## Tl2Cr2GeS6 (C2/m, No. 12)
r2SCAN results
DOS-weighted average of E − E_VBM over occupied Ge 4s states: -9.43 eV
per-atom electron population of the occupied Ge(4p) states: 2.2
per-atom electron population of the occupied S(3p) states: 4.6
DOS-weighted average of E − E_VBM over occupied S 3p states: -2.84 eV